At the Boltzmann equation in PET-MAD, on a structure that the potential relaxed and DFT didn't level, Al2CaBa2O6 (R-3m) (temperature: 600) shows a mean lattice thermal conductivity at 600 K by the Boltzmann equation in a learned potential of 1.31 W/(m K), a lattice thermal conductivity in its best direction at 600 K by the Boltzmann equation in a learned potential of 1.40 W/(m K), a lattice thermal conductivity in its worst direction at 600 K by the Boltzmann equation in a learned potential of 1.13 W/(m K), a ratio of the best direction's lattice thermal conductivity to the worst's at 600 K by the Boltzmann equation in a learned potential of 1.24, a mean lattice thermal conductivity with one isotope of each element at 600 K by the Boltzmann equation in a learned potential of 1.31 W/(m K) and a mean width of the phonons, as a share of their frequency, at 600 K by the Boltzmann equation in a learned potential of 7.10 %.